At the HSE06 hybrid DFT level, gold on the platinum site (site 1 of 3) in Na3Pt10Si5 (R32, #155) (1 out of 20) shows a substitution energy E_sub of 0.40 eV. At the optB88-vdW level, hafnium at a substitutional site (site 1 of 2) in titanium (Ti) (C2/m, #12) (1 out of 36) (remark: doubtful: it includes the strain energy of another functional's geometry) shows a substitution energy E_sub of 0.17 eV. According to PET-OMAD-S (machine-learned potential), bismuth on the tellurium site in cinnabar cadmium(II) telluride (1 out of 12) has a substitution energy E_sub of 1.37 eV. According to PET-OMat-S (machine-learned potential), Au substituting for Cu in Y2PdCuAl4 (Amm2) (1 in 4) has a substitution energy E_sub of -0.95 eV. At the SevenNet-0 (machine-learned potential) level, Ni substituting for C in SiC2N4 (Pn-3m) (1 in 16) shows a substitution energy E_sub of 4.62 eV. At the DFT (PBEsol) level, germanium on the antimony site in Na2ScSbSe4 (P2/m, #10) (1 out of 4) shows a substitution energy E_sub of 0.39 eV. At the r2SCAN+D3(BJ)-ATM level, bromine on the fluorine site (next to 2 Cd) in Rb2MgCdF6 (P4/mmm, #123) (1 out of 18) shows a substitution energy E_sub of 3.42 eV. According to DFT-LDA, P substituting for Ge (site 2 of 3) in Sn2Ge3Si7 (Pm) (1 in 6) (remark: doubtful: it includes the strain energy of another functional's geometry) has a substitution energy E_sub of 0.37 eV. At the r2SCAN meta-GGA level, Nb substituting for Sn in SrLa2SnO6 (P21/c) (1 in 4) shows a substitution energy E_sub of -2.92 eV. According to optPBE-vdW, lanthanum on the strontium site in Sr2CaZn3Sn4 (C222, #21) (1 out of 6) (remark: doubtful: it includes the strain energy of another functional's geometry) has a substitution energy E_sub of -0.12 eV. At the DFT (PBEsol) level, Pd substituting for Pt in RuPtAl2 (P4/mmm) (1 in 8) shows a substitution energy E_sub of 0.30 eV. According to MS-B86bl, silver on the palladium site in MgPd2Au5 (Pbam, #55) (1 out of 8) (remark: doubtful: it includes the strain energy of another functional's geometry) has a substitution energy E_sub of 0.35 eV. At the HSE06 hybrid DFT level, platinum on the iron site in spinel Mn ferrite (1 out of 8) shows a substitution energy E_sub of 3.50 eV. At the r2SCAN+rVV10 level, antimony on the cadmium site in Cd2GeAs4 (Pnma, #62) (1 out of 8) (remark: doubtful) shows a substitution energy E_sub of 1.63 eV. At the r2SCAN meta-GGA level, germanium on the thallium site in Pd3TlH (Pm-3m, #221) (1 out of 7) shows a substitution energy E_sub of 0.10 eV. According to MACE-MPA-0 (machine-learned potential), Sb substituting for As in Sc3AsTe3 (P21/m) (1 in 4) has a substitution energy E_sub of 0.93 eV. At the HSE06 hybrid DFT level, rubidium on the barium site in rhombohedral double perovskite Ba2BiTaO6 (1 out of 6) (remark: doubtful: it includes the strain energy of another functional's geometry) shows a substitution energy E_sub of 3.85 eV. At the DFT (PBEsol) level, cobalt on the rhodium site (12-fold site) in LaSc2Rh9 (C2/m, #12) (1 out of 27) shows a substitution energy E_sub of 0.40 eV. According to r2SCAN meta-GGA, tin on the indium site in Mg2RuIn (P63/mmc, #194) (1 out of 8) has a substitution energy E_sub of -0.31 eV. According to DFT-LDA, sulfur on the selenium site in kesterite copper zinc tin selenide (I-4, #82) (1 out of 20) (remark: doubtful: it includes the strain energy of another functional's geometry) has a substitution energy E_sub of -0.37 eV. According to rev-vdW-DF2, platinum on the ruthenium site in Mg3Ru2Ga3 (P-62m, #189) (1 out of 6) (remark: doubtful: it includes the strain energy of another functional's geometry) has a substitution energy E_sub of -0.87 eV. According to r2SCAN meta-GGA, sulfur on the arsenic site in In5N2PAs2 (Cm, #8) (1 out of 6) has a substitution energy E_sub of -0.68 eV. At the PET-OMat-S (machine-learned potential) level, Fe substituting for Pt (site 2 of 4) in Pt9Sn2Sb (P4/mmm) (1 in 18) shows a substitution energy E_sub of 0.55 eV. At the r2SCAN meta-GGA level, carbon on the boron site (next to 4 Ru) in Ca2Ru3CoB4 (P-4m2, #115) (1 out of 16) shows a substitution energy E_sub of 0.76 eV. At the r2SCAN+D3(BJ) level, antimony on the selenium site (site 3 of 4) in TiSnS2Se2 (P3m1, #156) (1 out of 16) (remark: doubtful) shows a substitution energy E_sub of 1.57 eV. According to PET-MAD-S 1.6 (machine-learned potential), rhenium on the cadmium site in hawleyite (cadmium(II) sulfide) (1 out of 16) has a substitution energy E_sub of 4.39 eV. According to DFT (PBEsol), germanium on the antimony site in Zr5Ga2Sb (Fmmm, #69) (1 out of 4) has a substitution energy E_sub of 0.27 eV. At the PET-OMat-S (machine-learned potential) level, silicon on the germanium site (site 2 of 2) in HfGe3O8 (P2/m, #10) (1 out of 12) shows a substitution energy E_sub of -2.52 eV. At the SevenNet-l3i5 (machine-learned potential) level, hydrogen on the oxygen site (6-fold site) in BaNb4O6 (P4/mmm, #123) (1 out of 24) shows a substitution energy E_sub of 4.42 eV. At the r2SCAN+rVV10 level, Na substituting for Sr (14-fold site) in Sr5Bi2O2 (P4/mmm) (1 in 20) shows a substitution energy E_sub of 2.23 eV. At the DFT (PBEsol) level, lead on the silicon site in β-YDS (C2/m, #12) (1 out of 6) shows a substitution energy E_sub of 7.81 eV. At the MACE-MPA-0 (machine-learned potential) level, Sr substituting for Ti in MoSi2-type Ti2Pd (I4/mmm) (1 in 18) shows a substitution energy E_sub of 3.15 eV.